Formula; Symmetry; System; Theory; Cell parameter a [Å]; Lattice constant c [Å]; Theoretical density [g/cm³]; avg. NN distance r_NN [Å]; Minimum distance from Mo to its nearest neighbors [Å]; Distance from molybdenum to the furthest atom in its first coordination sphere [Å]
trigonal Mo₂WTaSe₈; P3m1; -2% biaxial strain in the (0001) plane; PBE+D3(BJ); 3.251; 25.58; 8.429; 2.534; 2.522; 2.523